Simulation summary

compound & symmetry & system & functional & average volume per atom [Å³ per atom] \\
\hline
trigonal PbCdSeTe & P3m1, no. 156 & - & DFT-r2SCAN & 37 \\
Ta2Nb & C2/m & - & PET-OMAD-S (machine-learned potential) & 18 \\
YBiCu2O4 & P-3m1 & 1 + 1 superlattice & DFT-r2SCAN & 16 \\
orthorhombic TaSi & Pnma, no. 62 & - & r2SCAN-L & 15 \\
orthorhombic GeSi2 & Imma, no. 74 & -3% equibiaxial strain in (001) & DFT-PBEsol & 20 \\
tetragonal Pd2CaPSi & I4mm, no. 107 & - & r2SCAN+rVV10 & 17 \\
rhombohedral SnHfZn2O6 & R3, no. 146 & - & DFT-HSE06 & 12 \\
Ba5Se4Te & Immm & - & rev-vdW-DF2 & 38 \\
tetragonal ZrHfSr2O6 & I4/m, no. 87 & - & DFT-r2SCAN & 14 \\
orthorhombic SnCaBaO4 & Cmcm, no. 63 & - & DFT-PBEsol & 15 \\
In2Ga2As3Sb & Amm2 & - & DFT-HSE06 & 27 \\
trigonal Sn2GeSi5 & P3m1, no. 156 & - & DFT-r2SCAN & 24 \\